| Crystal | System | Method | Remark | ν̃_harm [cm⁻¹] |
|---|---|---|---|---|
| OH-terminated α-cristobalite SiO₂(101) with 4.9 single Si-OH groups per nm² | band of the O-H stretch of hydrogen-bonded OH bonded to Si (one mode per cell) at the reacting site before the step Ga-O-H* + HfCl4 → Ga-O-HfCl3* + HCl (earlier: GaMe3 binds at O-H and loses Me as CH4, then H2O replaces the grafted group's Me with OH, releasing CH4 (twice)), slab model with a cell area of 1.6 nm² | GGA-PBEsol | such values missed their lab check in r2SCAN+rVV10; another conformer than in r2SCAN+rVV10 | 3276 |